Calculated properties

Q: What does DSH give for phosphorus incorporated on the selenium sublattice in B4 MgSe (1 in 24)?
A: The calculated gap between filled and empty levels is 2.359 eV, the net spin moment of the cell is 1 μB and the largest spin moment on one atom is 0.312 μB.

Task: estimate the r2SCAN meta-GGA result for the (0001) surface of PdCu3Ga3 in P63/m (10.4 Å film).
Answer: work function 4.71 eV

Task: estimate the r2SCAN meta-GGA result for cesium incorporated on the rubidium sublattice (5-fold site) in monoclinic Rb2 S3 Si1 in C2/m, No. 12 (1 in 12).
Answer: substitution energy -0.08 eV

Q: What does MACE-MPA-0 (machine-learned potential) give for monoclinic Cu1 Ni1 Si1 Zn2 in P2/m, No. 10?
A: The shear modulus (Hill average) is 51.69 GPa, the Young's modulus (Hill average) is 135.6 GPa, the highest zone-centre vibration of the computed cell is 348.8 cm⁻¹, the Poisson's ratio (Hill average) is 0.312, the longitudinal speed of sound in a polycrystal is 5.296 km/s and the transverse speed of sound in a polycrystal is 2.769 km/s.

Task: estimate the PBE0 result for a neutral Ti interstitial in CaMg2Ti2O7 in Imm2 (24-atom cell) (remark: doubtful: the moment doesn't fit the electron count, so bands are partly filled on this k-mesh).
Answer: calculated gap between filled and empty levels 0.000 eV, net spin moment of the cell 3 μB and largest spin moment on one atom 0.814 μB

Q: What does r2SCAN meta-GGA give for mercury incorporated on the silver sublattice in rhombohedral Ag1 Cu1 In1 Pd2 in R3m, No. 160 (1 in 7)?
A: The density of states within about 0.4 eV of the Fermi level is 0.442 states/eV per atom.

Task: estimate the GGA-PBEsol result for the (101) surface of LaCo2As2 in I4/mmm (7.5 Å film).
Answer: density of states within about 0.2 eV of the Fermi level 0.738 states/eV per atom and largest spin moment on one atom 0.000 μB

Q: What does rVV10 give for a freestanding sheet of orthorhombic As1 S6 Sb3 in Pmc21, No. 26 (1 layer)?
A: The energy of formation is -0.22 eV/atom.

Q: What does GGA-PBEsol give for tetragonal Co1 Ti4 Zn3 in P4/mmm, No. 123?
A: The bulk modulus is 140 GPa.

Task: estimate the r²SCAN+SOC result for N substituting for C in Sc8C3Se3O in R-3m (1 in 6) (remark: doubtful: it includes the strain energy of another functional's geometry).
Answer: substitution energy -1.98 eV

Task: estimate the r2SCAN meta-GGA result for the (110) surface of tetragonal Au4 Hf1 Sc1 in P4/mmm, No. 123 (7.5 Å film).
Answer: mean distance to the nearest neighbour 2.849 Å, distance between the film's outermost nuclei 5.091 Å and shortest distance between two atoms 2.790 Å

Task: estimate the GGA-PBEsol result for the (10-10) surface of trigonal Ag1 In1 Ni2 in P-3m1, No. 164 (10.2 Å film).
Answer: calculated band gap 0.00 eV

Q: What does rSCAN give for a neutral strontium monovacancy in tetragonal Al3 Au4 Ga1 Sr2 in P-4m2, No. 115 (30-atom cell)?
A: The density of states within about 0.4 eV of the Fermi level is 0.453 states/eV per atom.

Task: estimate the LDA+U result for Ag substituting for Mg in LiNbO3-type MgTiO3 in R3c (1 in 8).
Answer: net spin moment of the cell 1 μB and largest spin moment on one atom 0.396 μB

Q: What does GGA-PBEsol give for niobium incorporated on the tantalum sublattice in tetragonal Mn1 Pd6 Ta1 in P4/mmm, No. 123 (1 in 4)?
A: The lattice constant a is 3.890 Å, the lattice constant c is 7.760 Å, the mean distance from the doped site to its 12 nearest neighbours is 2.739 Å and the change in volume per atom is 0.020 %.

Task: estimate the GGA-PBEsol result for the (100) surface of tetragonal In1 Mg2 Pt1 Sr1 in I4mm, No. 107 (6.6 Å film).
Answer: calculated band gap 0.00 eV

Task: estimate the HSE06+D3(BJ) result for monoclinic Nb1 Pt1 S2 Se2 in Cm, No. 8.
Answer: density of states within about 0.4 eV of the Fermi level 0.372 states/eV per atom

Q: What does PET-OMat-S (machine-learned potential) give for the (110) surface of cubic Cl2 K1 Tl1 in Fm-3m, No. 225 (5.3 Å film)?
A: The surface energy is 0.12 J/m2.

Task: estimate the EAM (force field) result for tetragonal Au5 Ni4 in I4/mmm, No. 139.
Answer: bulk modulus 145 GPa

Task: estimate the EAM (force field) result for tetragonal Al1 Zr4 in I4/m, No. 87.
Answer: lowest optical phonon at the zone centre (negative if imaginary) 101.1 cm⁻¹

Q: What does GGA-PBEsol give for the (11-20) surface of hexagonal Pt1 Ru5 in P-6m2, No. 187 (4.1 Å film)?
A: The work function is 4.72 eV.

Task: estimate the GGA-PBEsol result for monoclinic As3 Ca2 Li8 P1 in Pm, No. 6.
Answer: energy of formation -0.85 eV/atom

Q: What does r²SCAN+rVV10 give for the (010) surface of monoclinic Fe3 Si4 in C2/m, No. 12 (5.4 Å film)?
A: The work function is 4.64 eV.

Q: What does optB88-vdW give for tetragonal Cd2 Se1 Te2 Zn1 in I-4m2, No. 119 (remark: without LO-TO splitting)?
A: The top optical phonon is 186 cm-1.